MACE-MPA-0 (machine-learned potential) predicts that NbPt3 in P63/mmc has an elastic stiffness c44 of 79.73 GPa, a νH of 0.333, a longitudinal acoustic velocity (polycrystalline average) of 4.733 km/s, an aggregate shear-wave velocity VS of 2.370 km/s and a ΘD (elastic) of 314.9 K.

DFT-HSE06 gives SrH₂PbO₂BrCl in Cm a Br–neighbour distance averaged over the 2 closest atoms of 2.821 Å and a Cl–neighbour distance averaged over the 2 closest atoms of 2.757 Å.